Computed values

When C24H22Cl2N4O6 in P-1, triclinic is calculated with HSE06, the calculated energy gap is 2.40 eV.
We ran r2SCAN on CrNi9Ge2 in P4/mmm and found that its small-sphere absorption in water over the 400–700 nm range is 14 μm²/μm³ and its small-sphere absorption in water over the 700–1350 nm range is 2.7 μm²/μm³.
We ran r2SCAN on intermetallic Mg4IrGa in I4/mcm, tetragonal and found that its small-sphere absorption in water over the 400–700 nm range is 23 μm²/μm³ and its small-sphere absorption in water over the 700–1350 nm range is 4.4 μm²/μm³.
We ran r2SCAN on hafnium palladium germanide (Hf6PdGe2) in P-62m, hexagonal and found that its Drude plasma energy ħΩ_p is 3.47 eV, its rms electron group velocity at EF is 3.55 ×10⁵ m/s, its ρ·λ is 15.3 ×10⁻¹⁶ Ω m², its minimum unscreened plasma frequency is 2.08 eV, its Drude plasma energy (maximum over directions) is 5.24 eV and its ρ0λ along the best axis is 7.03 ×10⁻¹⁶ Ω m².
When intermetallic Ta3W2Mo3 in Pmmm, orthorhombic is calculated with r2SCAN, the ⟨q_Bader⟩(Ta) is 0.64 e, the ⟨q_Bader⟩(W) is -0.64 e and the ⟨q_Bader⟩(Mo) is -0.22 e.
When potassium molybdenum telluride (KMo3Te3) in P63/m, hexagonal is calculated with r²SCAN+rVV10, the bulk modulus B is 36 GPa.
We ran r2SCAN on cubic ZrV2O7 in Pa-3, cubic and found that its stiffness matrix element C11 is 134 GPa, its stiffness matrix element C12 is 47.9 GPa and its stiffness matrix element C44 is 26.2 GPa.
When Gd2Fe2I in P63/mmc is calculated with r2SCAN, the bare Drude plasma energy is 2.52 eV, the minimum principal-axis bare plasma energy ħω_p,min is 1.01 eV, the lowest-energy plasmon is 14.37 eV, the percentage of solar radiation absorbed by an opaque slab is 60 %, the visible light transmittance of a 10 nm film is 34 % and the hyperbolic bandwidth is 0.18 eV.